DFT results

compound & case & functional & F_restoring on AlBr at t = 280.56 fs [eV/Å] \\
\hline
surface obtained by adding 4.4 Br atoms per nm² to bare Al(110) & recoil ejection of AlBr from the surface, whole AlBr group kicked away from the surface along its normal, ligands shared with neighbours included, 7 Al-Al and 1 Br-Al surface bonds, Al 2.40 Å below the topmost atom, 0.90 nm² slab cell at 0 K, single trajectory, 2.917 eV recoil & r2SCAN molecular dynamics & 0.29 \\